DFT results

Fe2RhPdAl4 in R-3m by r²SCAN+rVV10 → maximum magnetic moment on an individual atom 1.29 μ_B, magnetisation μ0M 0.00 T, unsigned degree of spin polarisation at EF 0.00 %, energy of the lowest non-ferromagnetic order relative to the ferromagnetic state -55 meV per magnetic atom